DFT results

adsorbate-free W (110) facet, surface W atom (bonded to 10 W, and to Hf of the adsorbate; 0.1 Å below the adsorbate-free surface's top heavy atom) beside intact adsorbed Hf(OMe)4, surface coverage 0.88 nm⁻²; RPBE ΔSCF on r2SCAN+rVV10 geometries (remark: its lab check passed, but had no case like this); Fermi-referenced W 4f7/2 XPS binding energy calibrated to a single measured peak: 30.79 eV; XPS chemical shift of W 4f7/2 from the substrate component: -0.60 eV